We ran DFT-HSE06 on a P_{S} center (next to 2 Hf and 1 Sb) in a sheet of HfSbS4 (substituted fraction x = 1/24) and found that its D(E) averaged from about 0.4 eV below to about 0.4 eV above EF is 0.177 states/eV per atom.
We ran optB86b-vdW on a Zr_{Hf} center in HfCoAl2 [P4/mmm, no. 123] (substituted fraction x = 1/8) and found that its D(E) averaged from about 0.4 eV below to about 0.4 eV above EF is 0.665 states/eV per atom and its maximum site-projected spin moment is 0.401 μB.
When the (100) facet of Pd5Se [C2/m, no. 12] (3.8 Å thick layer) is calculated with MACE-MPA-0 (machine-learned potential), the surface energy is 1.32 J/m².
When a Mo_{Cr} center in CrWN2 [Cm, no. 8] (substituted fraction x = 1/8) is calculated with DFT-r2SCAN, the D(E) averaged from about 0.4 eV below to about 0.4 eV above EF is 0.374 states/eV per atom, the spin polarisation in the vicinity of the Fermi level is -0.86 %, the total magnetic moment per cell is 1.751 μB and the maximum site-projected spin moment is 3.037 μB.
We ran HISS+SOC on a two-dimensional structure of CdSbI [P2_1/m, no. 11] (1 monolayer) and found that its ionization energy is 5.77 eV.
We ran mBEEF on the (110) facet of HfTiMoNi [F-43m, no. 216] (6.6 Å thick layer) and found that its work function φ is 4.32 eV.
When a neutral v_{N} center (site 6 of 8) in YSc3Al4N8 [Cm, no. 8] (48-site supercell, all Δμ = 0 relative to the elemental phases) is calculated with SevenNet-l3i5 (machine-learned potential), the formation enthalpy is 3.94 eV.
When a sheet of MgV2Cl6 [C2/m] (2 layers) is calculated with r2SCAN+D3(BJ) (remark: not the ground state), the cleavage energy Ecl is 0.24 J/m².
We ran DFT-HSE06 on Ga3Al2P4Sb [R3m, no. 160] and found that its enthalpy of formation is -0.49 eV per atom.
We ran BEEF-vdW on FeSeO4 (iron(II) selenate) [Pmn2_1, no. 31] (remark: not the ground state; doubtful: it includes the strain energy of another functional's geometry) and found that its enthalpy of formation is -0.70 eV per atom.
When Al substituting for Ge in a sheet of GeSe (6.25% Al) is calculated with DFT-r2SCAN, the out-of-plane distance between the outermost atoms is 1.646 Å, the average distance from the impurity site to the 3 nearest atoms is 2.434 Å and the ΔA_atom/A_atom is 0.459 %.
When VRu4Si3 [P4/mmm, no. 123] is calculated with BEEF-vdW, the D(E) averaged from about 0.4 eV below to about 0.4 eV above EF is 0.508 states/eV per atom, the spin polarisation in the vicinity of the Fermi level is 56.76 % and the maximum site-projected spin moment is 0.947 μB.